Crystal & Case & Functional & Axial stress at an applied strain of 0% [GPa] & Axial stress at an applied strain of 3% [GPa] & Axial stress at an applied strain of 6% [GPa] & Axial stress at an applied strain of 9% [GPa] & Axial stress at an applied strain of 12% [GPa] & Axial stress at an applied strain of 15% [GPa] \\
\hline
Mg substituting for Cu at the Σ5 (310)[001] symmetric tilt grain boundary in fcc Cu & one Mg atom per 0.20 nm² of boundary, pulled along its normal at 0 K with the lateral lattice held, 40-site bicrystal 3.6 Å across at its narrowest with boundaries 12 Å apart, strain counted from the clean bicrystal's length, tension positive & r2SCAN meta-GGA & -2.2 & 3.2 & 7.3 & 11.0 & 13.7 & 15.3 \\